Q: What does DFT-PBEsol give for orthorhombic In3GaN3As (Amm2)?
A: The first-shell In bond distance (max.) is 2.293 angstrom.